DFT results

pristine (0001) facet of β-phase Si3N4, C atom (bonded to H and 2 C, and to Si of the surface) of intact adsorbed RuCp2, at a coverage of 0.67/nm² / r2SCAN on r2SCAN+rVV10 geometries (remark: the surface is metastable, as it has a lower form; partly dissociated, with a bond stretched by over 18%) / ground-state QTAIM charge of C -0.64 e / net Bader charge of the core-ionized carbon atom, core-hole charge included -1.34 e / increase in the adsorbate's Bader electron population with the core hole (an overestimate of the charge transfer) 0.36
bare TiN(100) surface, C atom (in C4H12NSi; bonded to 3 H and C; one of 2 alike) of the adsorbed product of the step SiH2(NEt2)2 → SiH2(NEt2)* + NEt2*, at a coverage of 0.86/nm² / r2SCAN on r2SCAN+rVV10 geometries (remark: the program warned about the relaxation's electronic state; the product may have lower forms) / ground-state QTAIM charge of C -0.02 e